Computed values

[r2SCAN] AlCa2Zn2 [Immm]: stiffness coefficient c44 = 29.9 GPa, stiffness coefficient c55 = 22.7 GPa, stiffness coefficient c66 = 54.4 GPa